DFT results

Formula  Case  Method  Remark  Result
OH-terminated amorphous SiO2 (4.1 OH nm⁻²)  reaction [C2F3O2]* + Mo(CO)6 → [C2F3O2]Mo(CO)5* + CO at a full inhibitor layer of CF3COOH (bound by CF3COOH + OH* → C2O2F3* + H2O; 3.4 per nm²), less one molecule per cell,, 10 Pa gas pressure, 1.45 nm² cell  transition-state theory on HSE06-D3(BJ)//r²SCAN+rVV10  not checked against measurements; an unconfirmed saddle; one patch of a glass that a learned potential made; the separated products may be too high; the slab has a lower form; with estimated vibrations  log10 of the net rate per site in s⁻¹, ignoring competing reactions (150 °C) -10.6; log10 of the net rate per site in s⁻¹, ignoring competing reactions (250 °C) -8.5; log10 of the net rate per site in s⁻¹, ignoring competing reactions (350 °C) -7.0
a-Si3N4 slab terminated by NH2 (4.3 nm⁻²) and NH (4.3 nm⁻²)  reaction N-H* + HfCp(OMe)3 → N-Hf(C5H5)(OMe)2* + MeOH (HfCp(OMe)3 = (cyclopentadienyl)trimethoxohafnium) at a full inhibitor layer of acetylacetone (enol) (bound by Hacac + NH2* → C5H7O2* + NH3; 3.4 per nm²), 10 Pa gas pressure, 1.16 nm² cell  transition-state theory on optB88-vdW//r²SCAN+rVV10  not checked against measurements; from a constrained structure, not a true saddle; its edge-sharing tetrahedra may be unusually reactive; one patch of a glass that a learned potential made; the final products' energy is unknown; the slab has a lower form; with estimated vibrations  log10 of the net rate per site in s⁻¹, ignoring competing reactions (150 °C) -48.1; log10 of the net rate per site in s⁻¹, ignoring competing reactions (250 °C) -40.0; log10 of the net rate per site in s⁻¹, ignoring competing reactions (350 °C) -34.4
bare Ru(0001)  reaction EtSH → SEt* + H* (by S-H scission; EtSH = ethanethiol), 1.01 nm² cell, gas at 10 Pa  transition-state theory on r²SCAN+rVV10  this method missed its lab check on sticking probabilities; with estimated vibrations  log10 of the net rate per site in s⁻¹, ignoring competing reactions (150 °C) 4.5; log10 of the net rate per site in s⁻¹, ignoring competing reactions (250 °C) 4.5; log10 of the net rate per site in s⁻¹, ignoring competing reactions (350 °C) 4.4; log10 of the net rate per site in s⁻¹, ignoring competing reactions (450 °C) 4.4
clean W(110) surface  reaction [C4H7O]* + HfCp2Me2 → Me* + [C4H7O]Hf(C5H5)2Me* (HfCp2Me2 = bis(cyclopentadienyl)dimethylhafnium) at a full inhibitor layer of butanal (bound by butanal → C4H7O* + ½ H2; 4.0 per nm²), less one molecule per cell,, 10 Pa gas pressure, 1.48 nm² cell  transition-state theory on optB88-vdW//r²SCAN+rVV10  not checked against measurements; the product can fall back, so it assumes a further step that takes 1 s; with estimated vibrations  log10 of the net rate per site in s⁻¹, ignoring competing reactions (150 °C) -3.1; log10 of the net rate per site in s⁻¹, ignoring competing reactions (250 °C) -3.3; log10 of the net rate per site in s⁻¹, ignoring competing reactions (350 °C) -4.8
OH-terminated amorphous HfO2 (6.7 OH nm⁻²)  reaction O-H* + Hf(MeCp)2Me2 → O-Hf(MeCp)2Me* + CH4 (Hf(MeCp)2Me2 = dimethylbis(methylcyclopentadienyl)hafnium) at a full inhibitor layer of bis(dimethylamino)dimethylsilane (bound by SiMe2(NMe2)2 + H* → SiC4H12N* + C2H7N; 1.7 per nm²), less one molecule per cell,, 10 Pa gas pressure, 1.19 nm² cell  transition-state theory on rev-vdW-DF2//r²SCAN+rVV10  not checked against measurements; one patch of a glass that a learned potential made; with estimated vibrations  log10 of the net rate per site in s⁻¹, ignoring competing reactions (150 °C) -2.2; log10 of the net rate per site in s⁻¹, ignoring competing reactions (250 °C) -2.3; log10 of the net rate per site in s⁻¹, ignoring competing reactions (350 °C) -2.4
OH-terminated amorphous Al2O3 (7.2 OH nm⁻²)  reaction Hf(NEtMe)4 → Hf(NEtMe)3* + NEtMe* (Hf(NEtMe)4 = tetrakis(ethylmethylamido)hafnium), 10 Pa gas pressure, 2.22 nm² cell  transition-state theory on r²SCAN+rVV10  this method missed its lab check on sticking probabilities; includes a surface proton's move; one patch of a glass that a learned potential made; the product can fall back, so it assumes a further step that takes 1 s; the slab has a lower form; with estimated vibrations  log10 of the net rate per site in s⁻¹, ignoring competing reactions (150 °C) -2.9; log10 of the net rate per site in s⁻¹, ignoring competing reactions (250 °C) -5.6; log10 of the net rate per site in s⁻¹, ignoring competing reactions (350 °C) -7.6; log10 of the net rate per site in s⁻¹, ignoring competing reactions (450 °C) -9.0